Calculated properties

LiCaMgAlS4 (space group Pc, No. 7), (0 1 0) face; PBEsol; ionization potential (IP) 5.42 eV
CuBS2 (space group Pna21), (010) surface; r2SCAN; ionization potential (IP) 5.54 eV
W2Si3O12 (space group P321, No. 150), (0001) face; r2SCAN; ionization potential (IP) 9.20 eV
Ba2AuP (space group Cmcm, No. 63), (1 1 1) face; r²SCAN+rVV10; ionization potential (IP) 2.55 eV
CuAlTe2 (space group P-4m2), (001) surface; r2SCAN; ionization potential (IP) 4.73 eV
monoclinic HfO2 (space group P21/c, No. 14), (1 1 -1) face; r2SCAN; ionization potential (IP) 6.83 eV
ordered Zr0.75Ti0.25O2 (space group P21/c, No. 14), (2 1 1) face; r²SCAN+rVV10; ionization potential (IP) 6.93 eV
Cs3Bi2V3O12 (space group C2/c, No. 15), (0 1 0) face; r2SCAN; ionization potential (IP) 5.18 eV
LiZrSe2 (space group P63/mmc, No. 194), (0001) face; r2SCAN; ionization potential (IP) 2.55 eV
BiRhTe (space group P213, No. 198), (1 0 0) face; r²SCAN+rVV10; ionization potential (IP) 4.73 eV
Si(SeO3)2 (space group Pa-3), (111) surface; r²SCAN+rVV10; ionization potential (IP) 8.53 eV
CaSnTe2 (space group C2/m), (31-1) surface; r²SCAN+rVV10; ionization potential (IP) 4.48 eV
ordered SnTe0.2S0.8 (space group Cmc21, No. 36), (0 1 0) face; r2SCAN; ionization potential (IP) 4.13 eV
CoFe4Te4 (space group Pmm2, No. 25), (1 1 0) face; r2SCAN; ionization potential (IP) 5.07 eV
Cs2SnCl4 (space group I4/mmm, No. 139), (1 1 0) face; r²SCAN+rVV10; ionization potential (IP) 5.35 eV
Mg5Zn2Se7 (space group P3m1, No. 156), (11-20) face; r²SCAN+rVV10; ionization potential (IP) 4.85 eV